We ran DFT-r2SCAN on an added Au atom in ZrB2 (P6/mmm) (having taken the site of one B, which it pushed off) and found that its atomic magnetic moment of gold is 0 μB, its V$_{rel}$ is 30.4 Å^3, its closest Au-B contact is 2.09 Å and its closest Au-Zr contact is 2.68 Å.